Formula  Case  Method  Remark  Result
amorphous Ga-Zn oxide (Ga:Zn = 5:1)  O atom (bonded to 2 Ga and 1 Zn at 1.86 to 2.02 Å), defect-free, quenched sample 5  LAK on r2SCAN geometries  such values missed their lab check; a learned potential made the glass; the sign means little, as η is near 1  quadrupole coupling C_Q of ¹⁷O -4.13 MHz
amorphous oxide of In and Ga in the atomic ratio 1:5  O atom (bonded to 3 Ga; 3.66 Å from the defect) at interstitial H (charge -1; as H on metal; nearest metals Ga at 1.6 Å, In at 2.1 Å, Ga at 3.0 Å, Ga at 3.0 Å and Ga at 3.3 Å)  r²SCAN  such values missed their lab check; a learned potential made the glass; usually not the lowest form at this charge; the sign means little, as η is near 1  quadrupole coupling C_Q of ¹⁷O 2.64 MHz; field-gradient asymmetry η 0.91
amorphous Ga-Zn oxide (Ga:Zn = 2:1)  O atom (bonded to 1 Ga and 3 Zn; 3.22 Å from the defect) at an O vacancy (charge +2; the missing O was bonded to 2 Ga and 1 Zn; nearest metals Zn at 1.8 Å, Ga at 2.1 Å, Ga at 2.6 Å, Zn at 3.0 Å and Ga at 3.3 Å)  HSE06 on r2SCAN geometries  such values missed their lab check; a learned potential made the glass  quadrupole coupling C_Q of ¹⁷O 2.56 MHz